Computed values

[rVV10] Y2H2SeS3 (Pm, #6), +1.5% [010] uniaxial strain: total energy per atom referenced to zero strain = 1.082 meV per atom, uniaxial stress σ (positive in tension) = 1.034 GPa